## clean aluminum (111) surface, ordered monolayer of the thiol C7H8S (R-SH → RS* + ½ H2, R = benzyl), 1-molecule cell, 3.63 molecules/nm²
rev-vdW-DF2 results
remark: not checked against measurements
work function of the uncoated surface: 4.25 eV

## clean platinum (111) surface, ordered monolayer of the alkyne C20H38 (R-C≡CH → RCC* + ½ H2, R = octadecyl), 1-molecule cell, 3.75 molecules/nm²
optB88-vdW on rev-vdW-DF2 geometries results
remark: not checked against measurements; noisy by about 0.05 eV
work function of the uncoated surface: 6.00 eV

## pristine Ta-terminated θ-TaN (0001) surface, ordered monolayer of the thiol C6H6S (R-SH → RS* + ½ H2, R = phenyl), 1-molecule cell, 3.36 molecules/nm²
rev-vdW-DF2 results
remark: not checked against measurements
work function of the uncoated surface: 5.27 eV

## clean molybdenum (110) surface, ordered monolayer of the alcohol C4H10O (R-OH → RO* + ½ H2, R = butyl), 1-molecule cell, 3.58 molecules/nm²
optB88-vdW on rev-vdW-DF2 geometries results
remark: not checked against measurements; noisy by about 0.05 eV
work function of the uncoated surface: 4.86 eV

## bare RuAl(110) surface, ordered monolayer of the phosphonic acid C2H7O3P (R-PO(OH)2 → RPO3H* + ½ H2, R = ethyl), 1-molecule cell, 3.99 molecules/nm²
optB88-vdW on rev-vdW-DF2 geometries results
remark: not checked against measurements; r2SCAN+rVV10's magnetism here may be an artefact; noisy by about 0.05 eV
work function of the uncoated surface: 4.91 eV

## clean copper (110) surface, ordered monolayer of the phosphonic acid C10H6F17O3P (R-PO(OH)2 → RPO3H* + ½ H2, R = 1H,1H,2H,2H-perfluorodecyl), 2-molecule cell, 3.19 molecules/nm²
rev-vdW-DF2 results
remark: not checked against measurements
work function of the uncoated surface: 4.73 eV

## bare Ir(111), ordered monolayer of C6H6O (R-OH → RO* + ½ H2, R = phenyl), 3.93 molecules per nm², 2 per cell
BEEF-vdW on rev-vdW-DF2 geometries results
remark: not checked against measurements
work function of the uncoated surface: 5.73 eV

## clean tantalum (110) surface, ordered monolayer of the carboxylic acid C8H8O2 (R-COOH → RCOO* + ½ H2, R = benzyl), 2-molecule cell, 3.72 molecules/nm²
r²SCAN+rVV10 on rev-vdW-DF2 geometries results
remark: not checked against measurements
work function of the uncoated surface: 5.01 eV

## clean cobalt (0001) surface, ordered monolayer of the sulfonic acid C10H5F17O3S (R-SO3H → RSO3* + ½ H2, R = 1H,1H,2H,2H-perfluorodecyl), 1-molecule cell, 2.72 molecules/nm²
optB88-vdW on rev-vdW-DF2 geometries results
remark: not checked against measurements; noisy by about 0.05 eV
work function of the uncoated surface: 5.23 eV

## clean nickel (111) surface, ordered monolayer of the thiol C11H22S (R-SH → RS* + ½ H2, R = undec-10-enyl), 1-molecule cell, 3.85 molecules/nm²
optB88-vdW on rev-vdW-DF2 geometries results
remark: not checked against measurements; noisy by about 0.05 eV
work function of the uncoated surface: 5.39 eV

## clean gold (111) surface, ordered monolayer of the carboxylic acid C12H22O2 (R-COOH → RCOO* + ½ H2, R = undec-10-enyl), 2-molecule cell, 5.49 molecules/nm²
optB88-vdW on rev-vdW-DF2 geometries results
remark: not checked against measurements; noisy by about 0.05 eV; without the herringbone reconstruction
work function of the uncoated surface: 5.49 eV